r2SCAN+rVV10 predicts that PrH2(111)/GeSb2Te4(0001) has a shortest film–substrate distance of 3.00 Å and an interface dipole of -1.19 eV.
r2SCAN+rVV10 predicts that CoAsS(010)/WSe2(0001) has a work of separation of 0.333 J/m2, a shortest film–substrate distance of 3.30 Å and an interface dipole of 0.125 eV.
r2SCAN+rVV10 with HSE06 band edges gives CuInS2(110) with a Na2PtO2(001) overlayer a VBO (Na2PtO2 − CuInS2) of 0.599 eV and a CBO (Na2PtO2 − CuInS2) of 2.60 eV.
r2SCAN+rVV10 with HSE06 band edges gives P42/mnm GeO2(100) on P42/mnm TiO2(110), fit 3 a VBO (GeO2 − TiO2) of -0.686 eV and a CBO (GeO2 − TiO2) of -0.311 eV.